First-principles data

r2SCAN gives an O vacancy near the interface of HfO2/SiO2 on Si(001) (model 2) (0.5 Å into the Si from interface 1, the upper (001) face of Si against SiO2, total charge 0, reaction: Si-Si + H2O → Si-OH + H-Si) (remark: one path at one site in one model; only H's modes are counted, with one too many at the saddle; not checked against measurements) a zero-point energy of the transition state minus that of the reactant state, with hydrogen of -0.081 eV, a ZPE correction to the forward barrier (D) of -0.057 eV, a ZPE correction to the reverse activation energy (H) of 0.023 eV, a ZPE correction to the reverse activation energy (D) of 0.017 eV, a ZPE(final state) − ZPE(initial state), H isotope of -0.104 eV and a reaction ZPE change, products minus reactants, with D of -0.074 eV.
r2SCAN predicts that an O vacancy near the interface of GeO2 on Ge(001) (2.1 Å into the amorphous GeO2 from interface 1, total charge 0, reaction: Ge-Ge + H2O → Ge-OH + H-Ge) (remark: one path at one site in one model; r2SCAN's zero-point terms may not suit the hybrids; only H's modes are counted, with one too many at the saddle; not checked against measurements) has a zero-point energy of the transition state minus that of the reactant state, with hydrogen of -0.048 eV, a ZPE correction to the forward barrier (D) of -0.034 eV, a ZPE correction to the reverse activation energy (H) of 0.050 eV, a ZPE correction to the reverse activation energy (D) of 0.035 eV, a ZPE(final state) − ZPE(initial state), H isotope of -0.098 eV and a reaction ZPE change, products minus reactants, with D of -0.070 eV.
r2SCAN gives an O vacancy near the interface of amorphous Al2O3 on ZnO(11-20) (0.5 Å into the ZnO from interface 1, total charge +2, reaction: H in the O vacancy + H on a nearby anion → the vacancy + H2) (remark: one path at one site in one model; the reactants have a lower arrangement; only H's modes are counted; not checked against measurements) a zero-point energy of the transition state minus that of the reactant state, with hydrogen of -0.101 eV, a ZPE correction to the forward barrier (D) of -0.071 eV, a ZPE correction to the reverse activation energy (H) of 0.000 eV, a ZPE correction to the reverse activation energy (D) of 0.000 eV, a ZPE(final state) − ZPE(initial state), H isotope of -0.101 eV and a reaction ZPE change, products minus reactants, with D of -0.071 eV.
rev-vdW-DF2 gives the decomposition of surface-bound MoO₂Br₂ to surface-bound MoOBr₂ and O on Mo(110) with 3.6 coadsorbed C₂H₅ per nm² (A = 1.12 nm²) (remark: the layer rearranges into a higher form than its reference, and a lower one may exist) a ZPE correction to the forward barrier of -0.01 eV.
r2SCAN+rVV10 gives an O vacancy near the interface of amorphous Al2O3 on SnO(001) (2.7 Å into the SnO from interface 1, total charge 0, reaction: the O vacancy + H2 → 2 H on its cations) (remark: one path at one site in one model; only H's modes are counted; not checked against measurements) a zero-point energy of the transition state minus that of the reactant state, with hydrogen of -0.076 eV, a ZPE correction to the forward barrier (D) of -0.054 eV, a ZPE correction to the reverse activation energy (H) of -0.047 eV, a ZPE correction to the reverse activation energy (D) of -0.033 eV, a ZPE(final state) − ZPE(initial state), H isotope of -0.029 eV and a reaction ZPE change, products minus reactants, with D of -0.021 eV.
r2SCAN predicts that an N dangling bond (backed by two Si) near the interface of Si3N4 on GaN(1-100) (3.1 Å into the amorphous Si3N4 from interface 1, total charge 0, reaction: N• + H2 → N-H + H) (remark: one path at one site in one model; only H's modes are counted, with one too many at the saddle; not checked against measurements) has a zero-point energy of the transition state minus that of the reactant state, with hydrogen of -0.043 eV, a ZPE correction to the forward barrier (D) of -0.031 eV, a ZPE correction to the reverse activation energy (H) of -0.009 eV, a ZPE correction to the reverse activation energy (D) of -0.006 eV, a ZPE(final state) − ZPE(initial state), H isotope of -0.034 eV and a reaction ZPE change, products minus reactants, with D of -0.024 eV.
r2SCAN gives regular network O atom close to the interface of amorphous HfO₂ on amorphous InGaZnO₄ (5.6 Å into the amorphous HfO2 from interface 2, total charge +1, reaction: O-H → H on another O, sought towards the channel's middle) (remark: one path at one site in one model; only H's modes are counted; not checked against measurements) a zero-point energy of the transition state minus that of the reactant state, with hydrogen of -0.140 eV, a ZPE correction to the forward barrier (D) of -0.099 eV, a ZPE correction to the reverse activation energy (H) of -0.131 eV, a ZPE correction to the reverse activation energy (D) of -0.093 eV, a ZPE(final state) − ZPE(initial state), H isotope of -0.008 eV and a reaction ZPE change, products minus reactants, with D of -0.006 eV.
r2SCAN gives V_O near the interface of orthorhombic HfO₂ with its (100) face on amorphous SiO₂ (5.8 Å into the orthorhombic HfO2 from interface 1, total charge 0, reaction: among the atoms of the O vacancy + H2, a step that breaks Hf-H and forms Hf-H and Hf-H) (remark: one path at one site in one model; a more direct path may be much lower; the start was held apart, and is no minimum; a doubtful saddle; no saddle lies above both ends; only H's modes are counted; not checked against measurements) a zero-point energy of the transition state minus that of the reactant state, with hydrogen of 0.000 eV, a ZPE correction to the forward barrier (D) of 0.000 eV, a ZPE correction to the reverse activation energy (H) of -0.027 eV, a ZPE correction to the reverse activation energy (D) of -0.019 eV, a ZPE(final state) − ZPE(initial state), H isotope of 0.027 eV and a reaction ZPE change, products minus reactants, with D of 0.019 eV.
rev-vdW-DF2 predicts that the reaction Cu(dmap)2* → Cu(CH3N(CH3)CH2CH(CH2)O)(dmap)* + H* on Al-terminated θ-CuAl2(001) precovered with 1.6 dmap per nm² (1.83 nm² cell, dmap: 1-dimethylamino-2-propoxide) (remark: the surface itself rearranges; the layer rearranges into a higher form than its reference, and a lower one may exist) has a ZPE correction to the forward barrier of -0.22 eV.
r2SCAN predicts that a Si dangling bond (backed by two Si and one Ge, a model of the Pb1 centre) near the interface of SiO₂ on Si₀.₇₅Ge₀.₂₅(001) coherently strained to Si (1.0 Å into the Si0.75Ge0.25 from interface 1, total charge 0, reaction: Si-H → bare Si + H on a nearby anion) (remark: one path at one site in one model; only H's modes are counted, with one too many at the saddle; the same calculation in HSE06 missed its lab check) has a zero-point energy of the transition state minus that of the reactant state, with hydrogen of 0.061 eV, a ZPE correction to the forward barrier (D) of 0.043 eV, a ZPE correction to the reverse activation energy (H) of -0.028 eV, a ZPE correction to the reverse activation energy (D) of -0.019 eV, a ZPE(final state) − ZPE(initial state), H isotope of 0.088 eV and a reaction ZPE change, products minus reactants, with D of 0.062 eV.
r2SCAN predicts that an O vacancy near the nitrided SiO₂/4H-SiC interface (polar faces) (0.6 Å into the amorphous SiO2 from interface 2, the C face, (000-1), of 4H-SiC against nitrided SiO2, total charge 0, reaction: Si-C + H2O → Si-OH + H-C) (remark: one path at one site in one model; an end point may not be fully relaxed; may include a change elsewhere in the stack; the path dips below its start; only H's modes are counted; not checked against measurements) has a zero-point energy of the transition state minus that of the reactant state, with hydrogen of -0.045 eV, a ZPE correction to the forward barrier (D) of -0.032 eV, a ZPE correction to the reverse activation energy (H) of -0.024 eV, a ZPE correction to the reverse activation energy (D) of -0.017 eV, a ZPE(final state) − ZPE(initial state), H isotope of -0.022 eV and a reaction ZPE change, products minus reactants, with D of -0.016 eV.
r2SCAN predicts that oxygen vacancy near the Al₂SiO₅/GaN(0001) interface (2.4 Å into the amorphous Al2SiO5 from interface 1, the Ga face, (0001), of GaN against Al2SiO5, total charge +1, reaction: among the atoms of Si-H-Si, a step that breaks O-Al, O-Si, O-Al and Si-H and forms O-H, Al-O and Si-Si) (remark: one path at one site in one model; a more direct path may be much lower; the products have a lower arrangement; only H's modes are counted; not checked against measurements) has a zero-point energy of the transition state minus that of the reactant state, with hydrogen of -0.085 eV, a ZPE correction to the forward barrier (D) of -0.060 eV, a ZPE correction to the reverse activation energy (H) of -0.104 eV, a ZPE correction to the reverse activation energy (D) of -0.074 eV, a ZPE(final state) − ZPE(initial state), H isotope of 0.020 eV and a reaction ZPE change, products minus reactants, with D of 0.014 eV.
r2SCAN predicts that a near-interface Ga dangling bond backed by three N, SiO₂ on the polar faces of Al₀.₂₅Ga₀.₇₅N (0.6 Å into the Al0.25Ga0.75N from interface 1, the metal face, (0001), of Al0.25Ga0.75N against SiO2, total charge 0, reaction: among the atoms of Ga-H + H2O, a step that breaks Ga-H and O-H and forms Ga-O and H-H) (remark: one path at one site in one model; a more direct path may be much lower; only H's modes are counted, with one too many at the saddle; not checked against measurements) has a zero-point energy of the transition state minus that of the reactant state, with hydrogen of -0.063 eV, a ZPE correction to the forward barrier (D) of -0.044 eV, a ZPE correction to the reverse activation energy (H) of 0.008 eV, a ZPE correction to the reverse activation energy (D) of 0.006 eV, a ZPE(final state) − ZPE(initial state), H isotope of -0.071 eV and a reaction ZPE change, products minus reactants, with D of -0.050 eV.
r2SCAN predicts that oxygen vacancy near the HfO₂/Si(001) interface (1.0 Å into the amorphous HfO2 from interface 2, the lower (001) face of Si against HfO2, total charge 0, reaction: the O vacancy + H2 → 2 H on its cations) (remark: one path at one site in one model; the H2 is bound to the site; may include a change elsewhere in the stack; only H's modes are counted; not checked against measurements) has a zero-point energy of the transition state minus that of the reactant state, with hydrogen of -0.095 eV, a ZPE correction to the forward barrier (D) of -0.067 eV, a ZPE correction to the reverse activation energy (H) of -0.069 eV, a ZPE correction to the reverse activation energy (D) of -0.049 eV, a ZPE(final state) − ZPE(initial state), H isotope of -0.027 eV and a reaction ZPE change, products minus reactants, with D of -0.019 eV.
r2SCAN predicts that a near-interface oxygen vacancy in the Al₂O₃/As-terminated In₀.₅Ga₀.₅As(001) stack (2.8 Å into the amorphous Al2O3 from interface 1, the upper As-terminated (001) face of In0.5Ga0.5As against Al2O3, total charge 0, reaction: the O vacancy + H2 → 2 H on its cations) (remark: one path at one site in one model; only H's modes are counted; not checked against measurements) has a zero-point energy of the transition state minus that of the reactant state, with hydrogen of -0.004 eV, a ZPE correction to the forward barrier (D) of -0.002 eV, a ZPE correction to the reverse activation energy (H) of -0.023 eV, a ZPE correction to the reverse activation energy (D) of -0.016 eV, a ZPE(final state) − ZPE(initial state), H isotope of 0.019 eV and a reaction ZPE change, products minus reactants, with D of 0.013 eV.
r2SCAN predicts that a Si dangling bond with three Si back-bonds in the near-interface region of Si(001) covered by Al₂O₃ (0.5 Å into the Si from interface 2, the lower (001) face of Si against Al2O3, total charge 0, reaction: Si-H + HF → Si-F + H2) (remark: one path at one site in one model; only H's modes are counted; not checked against measurements) has a zero-point energy of the transition state minus that of the reactant state, with hydrogen of -0.098 eV, a ZPE correction to the forward barrier (D) of -0.069 eV, a ZPE correction to the reverse activation energy (H) of -0.022 eV, a ZPE correction to the reverse activation energy (D) of -0.015 eV, a ZPE(final state) − ZPE(initial state), H isotope of -0.076 eV and a reaction ZPE change, products minus reactants, with D of -0.054 eV.
r2SCAN predicts that an O vacancy near the interface of orthorhombic Hf0.5Zr0.5O2(100) on amorphous Al2O3 (2.1 Å into the orthorhombic Hf0.5Zr0.5O2 from interface 1, total charge 0, reaction: among the atoms of the O vacancy + H2, a step that breaks Zr-H, Hf-H and Al-O and forms Zr-H, Hf-O and O-H) (remark: one path at one site in one model; a more direct path may be much lower; only H's modes are counted; not checked against measurements) has a zero-point energy of the transition state minus that of the reactant state, with hydrogen of -0.042 eV, a ZPE correction to the forward barrier (D) of -0.030 eV, a ZPE correction to the reverse activation energy (H) of -0.121 eV, a ZPE correction to the reverse activation energy (D) of -0.085 eV, a ZPE(final state) − ZPE(initial state), H isotope of 0.078 eV and a reaction ZPE change, products minus reactants, with D of 0.055 eV.
r2SCAN gives a regular In-O bond near the interface of Al2O3 on In-terminated InP(001) (0.5 Å into the amorphous Al2O3 from interface 1, the upper cation-terminated (001) face of InP against Al2O3, total charge 0, reaction: In-O + H2 → In-H + H-O) (remark: one path at one site in one model; the bonds that change differ from those named; may include a change elsewhere in the stack; only H's modes are counted; not checked against measurements) a zero-point energy of the transition state minus that of the reactant state, with hydrogen of -0.053 eV, a ZPE correction to the forward barrier (D) of -0.037 eV, a ZPE correction to the reverse activation energy (H) of -0.106 eV, a ZPE correction to the reverse activation energy (D) of -0.075 eV, a ZPE(final state) − ZPE(initial state), H isotope of 0.054 eV and a reaction ZPE change, products minus reactants, with D of 0.038 eV.